crystal & space group & theory & shear modulus [GPa] & elastic modulus (E) [GPa] \\
\hline
hafnium monoxide (HfO) & P-62m, No. 189 & DFT (r2SCAN) & 140 & 347 \\
cobalt monoboride (CoB) & Pnma, No. 62 & DFT (r2SCAN) & 164 & 422 \\
MoLaN3 & R3c, No. 161 & DFT (r2SCAN) & 49 & 132 \\
MnW3Zr2 & P6_3/mmc, No. 194 & DFT (r2SCAN) & 82 & 215 \\